| Compound | Symmetry | Functional | Isotropic average of the lattice thermal conductivity tensor at 300 K without isotopic disorder (phonon Boltzmann equation, r2SCAN meta-GGA) [W/(m K)] | Four-phonon scattering fraction for heat-carrying modes at 300 K from the Boltzmann transport equation with r2SCAN [%] |
|---|---|---|---|---|
| K2NiF4-type MgRb2F4 | I4/mmm, no. 139 | DFT (r2SCAN) | 3.46 | 10 |
| GaBiO3 | Pcca, no. 54 | DFT (r2SCAN) | 2.89 | 12 |